| crystal | space group | system | method | result |
|---|---|---|---|---|
| rhombohedral AuInO2 | No. 166 | temperature: 300, mass of: Au, mass: 63.5 | Boltzmann equation in r2SCAN+rVV10, with Au's mass set to 63.5 | average lattice thermal conductivity at 300 K (BTE, r2SCAN) with the atomic mass of one element changed 27.11 W/m-K; lattice thermal conductivity along the most conductive direction at 300 K (BTE, r2SCAN, atomic mass of one element changed) 37.15 W/m-K; lattice thermal conductivity along the least conductive direction at 300 K (BTE, r2SCAN, one element's atomic mass modified) 22.10 W/m-K; κ_lat anisotropy ratio (max/min) at 300 K from the r2SCAN phonon BTE with mass substitution on a single element 1.68; r2SCAN BTE isotope-pure κ_ph at T = 300 K, averaged over directions, with one element assigned a different mass 27.16 W/m-K; average phonon linewidth-to-frequency ratio at 300 K from the r2SCAN Boltzmann transport equation with the mass of one element modified 1.05 % |
| orthorhombic MgRhAl4 | No. 51 | - | r2SCAN meta-GGA | mean atomic volume 17.1 A^3/atom |
| cubic InNbO3 | No. 227 | - | r2SCAN meta-GGA | mean atomic volume 14.8 A^3/atom |
| trigonal Bi2Te | No. 164 | - | r2SCAN+D4 | shear modulus 23 GPa; modulus of elasticity in tension 57 GPa |